DFT results

hexagonal cobalt mononitride (P-6m2) | RPA@r2SCAN | energy difference ΔE with respect to the zincblende phase: 326.9 meV per atom
B4 magnesium sulfide | HISS (remark: doubtful: it includes the strain energy of another functional's geometry) | energy difference ΔE with respect to the zincblende phase: -9.67 meV per atom